Simulation summary

crystal  space group  theory  remark  E_f [eV per atom]
Al3NP2  P3m1  PBE+D3  doubtful: it includes the strain energy of another functional's geometry  -0.61